{"compound": "tetragonal BiCa₄Te₂Br", "space_group": "I4/mmm, No. 139", "method": "PET-OMat-S (machine-learned potential)", "volume [Å³/atom]": 33}